We ran r²SCAN on YGaIn2N4 (space group No. 6) (under 3 GPa pressure) and found that its calculated energy gap is 1.09 eV.
When Pd3Pt5Si8 (space group No. 6) ([001] axis strained uniaxially by +1%) is calculated with GGA-PBEsol, the electronic density of states near the Fermi level (within about 0.4 eV) is 0.261 states/eV per atom, the elastic strain energy is 0.857 meV/atom and the uniaxial stress (+ tensile, − compressive) is 1.710 GPa.
We ran DFT-LDA on Ni2Co4MoTa (space group No. 38) (-0.8% biaxial strain parallel to (010)) and found that its net spin moment is 0.07 μB per atom.
When a 2D sheet of GeSe (uniaxial ΔL/L_0 = -0.8% along the in-plane direction orthogonal to a shortest lattice vector) is calculated with GGA-PBE (remark: doubtful), the electron affinity is 3.80 eV.